According to r²SCAN+D3(BJ), SSe3SnZr (P3m1) (-2.4% biaxial strain in the (0001) plane) has a strain along the (0001) plane normal of 1.325 %. At the DFT-PBEsol level, AlIn2N5Y2 (R-3m) (+2% biaxial strain in the (0001) plane) shows a strain along the (0001) plane normal of -1.127 %. According to DFT-PBE, Al2GaInN4 (P3m1) (+1% biaxial strain in the (0001) plane) has a strain along the (0001) plane normal of -0.506 %. At the PBE+D3(BJ) level, VSnS4 (P3m1) (-2.25% biaxial strain in the (0001) plane) shows a strain along the (0001) plane normal of 1.365 %. According to DFT-PBE, Ta3V8W (R3m) (+2.4% biaxial strain in the (0001) plane) has a strain along the (0001) plane normal of -2.652 %. According to DFT-PBEsol, As2CaHf (R-3m) (-0.5% biaxial strain in the (0001) plane) has a strain along the (0001) plane normal of 0.431 %. According to DFT-PBEsol, BiFe2LaO6 (R32) (-1.6% biaxial strain in the (0001) plane) has a strain along the (0001) plane normal of 1.457 %. According to DFT (r2SCAN), Ti3Nb3Al2C4 (P-3m1) (+2% biaxial strain in the (0001) plane) has a strain along the (0001) plane normal of -1.158 %. At the rev-vdW-DF2 level, h-BN (P63/mmc) (-3% biaxial strain in the (0001) plane) shows a strain along the (0001) plane normal of -0.566 %. According to PBE+D3(BJ), Nb2O3Se (P3m1) (-1.5% biaxial strain in the (0001) plane) has a strain along the (0001) plane normal of 0.616 %. According to DFT (r2SCAN), buetschliite (C2CaK2O6) (-1.5% biaxial strain in the (0001) plane) has a strain along the (0001) plane normal of 1.864 %. According to DFT-PBE, C3Mo2SiTi2 (P6_3/mmc) (-0.8% biaxial strain in the (0001) plane) has a strain along the (0001) plane normal of 0.623 %. At the DFT (LDA) level, Fe5MnSe6 (P-3m1) (-1.2% biaxial strain in the (0001) plane) shows a strain along the (0001) plane normal of 1.074 %. At the DFT-PBE level, BiGe2Sb3Te8 (R3m) (-1% biaxial strain in the (0001) plane) shows a strain along the (0001) plane normal of 1.093 %. At the DFT (r2SCAN) level, N2SnZn (R3m) (+1% biaxial strain in the (0001) plane) shows a strain along the (0001) plane normal of -0.619 %. According to DFT-PBE, LaFe3Si2 (P6/mmm) (-2.4% biaxial strain in the (0001) plane) has a strain along the (0001) plane normal of 1.798 %.